{"compound": "MgRbAs", "space_group": "P4/nmm", "method": "r2SCAN+rVV10", "D_calc [g/cm³]": 3.63, "energy relative to competing phases [meV per atom]": -118, "cohesive energy (E_coh) [eV/atom]": 2.74}
{"compound": "Zr4Li6S11", "space_group": "P-1", "method": "r²SCAN", "D_calc [g/cm³]": 3.20, "cohesive energy (E_coh) [eV/atom]": 4.79}
{"compound": "Pt3PdHgS5", "space_group": "C2", "method": "r2SCAN+rVV10", "D_calc [g/cm³]": 9.03, "energy relative to competing phases [meV per atom]": 25, "cohesive energy (E_coh) [eV/atom]": 4.33}
{"compound": "InI3", "space_group": "R-3", "method": "r2SCAN+rVV10", "D_calc [g/cm³]": 5.28, "energy relative to competing phases [meV per atom]": -131, "cohesive energy (E_coh) [eV/atom]": 2.37, "lab value": "InI3 (P21/c): density = 4.72 g/cm³, cohesive energy = 2.06 eV per atom (heats of formation)"}